{"formula": "HfO2 (hafnium(IV) oxide)", "sg": "Pca2_1, #29", "case": "Ta dopant on a Hf site, charge -2, spin 1/2, about C1 symmetry, nucleus: O with 2 Hf at 2.03 to 2.10 Å and 1 Ta at 2.08 Å, 2.08 Å from the atom with the most spin", "xc": "HSE06", "remark": "this charge is never the stable one; the electron may be partly the host's own", "Fermi contact hyperfine coupling a_iso of ¹⁷O [MHz]": -1.38, "anisotropic ¹⁷O hyperfine coupling constant b (A∥ = a + 2b) [MHz]": -4.77, "¹⁷O NQCC [MHz]": 2.66, "ηQ": 0.39, "integrated spin magnetization in the atom's Voronoi volume [electrons]": 0.044, "p-orbital spin population in the atom's PAW sphere [electrons]": 0.013}